r2SCAN run on am-InGaZnO₄, O atom (bonded to 1 In and 2 Ga; 3.22 Å from the defect) at an O vacancy (charge 0; the missing O was bonded to 2 In and 1 Ga; nearest metals In at 1.9 Å, In at 1.9 Å, Ga at 3.0 Å, In at 3.1 Å and Ga at 3.5 Å) (remark: not checked against measurements; a learned potential made the glass; with the core hole its sign may differ) finished: initial-state chemical shift of the O 1s binding energy from its mean in the defect-free film = 0.32 eV, initial-state ΔBE(O 1s) vs. the same atom without the defect = -0.17 eV